{"formula": "Ta3TiC2Ge2", "sg": "P3m1", "xc": "optB86b-vdW", "remark": "doubtful: it includes the strain energy of another functional's geometry", "formation energy [eV/atom]": -0.6}
{"formula": "ZrRhGa", "sg": "P6̄2m, hexagonal", "xc": "OFR2", "formation energy [eV/atom]": -0.9}
{"formula": "BaCu₂Ga₅", "sg": "Immm, orthorhombic", "xc": "SevenNet-0 (machine-learned potential)", "formation energy [eV/atom]": -0.3}
{"formula": "CrFe₂Ni₅", "sg": "I4/mmm, tetragonal", "xc": "optB86b-vdW", "remark": "doubtful: it includes the strain energy of another functional's geometry", "formation energy [eV/atom]": 0.0}
{"formula": "C₂₁H₁₂OTe₂", "sg": "P2/c, monoclinic", "xc": "r²SCAN+D3(BJ)", "formation energy [eV/atom]": 0.0}
{"formula": "Sc₃IrRhPb", "sg": "I4/mmm, tetragonal", "xc": "PET-MAD-S 1.6 (machine-learned potential)", "formation energy [eV/atom]": -0.9}
{"formula": "VPt₄", "sg": "C2/m, monoclinic", "xc": "r²SCAN", "formation energy [eV/atom]": -0.4}
{"formula": "Sr₂IrGa₂", "sg": "C2/m, monoclinic", "xc": "r²SCAN", "formation energy [eV/atom]": -0.5}
{"formula": "TiWRuCo₃", "sg": "R3m, rhombohedral", "xc": "MACE-MPA-0 (machine-learned potential)", "formation energy [eV/atom]": -0.1}
{"formula": "anatase hafnium dioxide", "xc": "r²SCAN", "formation energy [eV/atom]": -3.9, "expt.": "HfO2 (phase not stated): formation enthalpy -271 kcal/mol (298 K)"}
{"formula": "CeZnCd", "sg": "P-62m", "xc": "MACE-MPA-0 (machine-learned potential)", "formation energy [eV/atom]": -0.2}
{"formula": "Sn₃Sb₂Se₆", "sg": "P3̄1m, trigonal", "xc": "HSE", "remark": "doubtful: it includes the strain energy of another functional's geometry", "formation energy [eV/atom]": -0.3}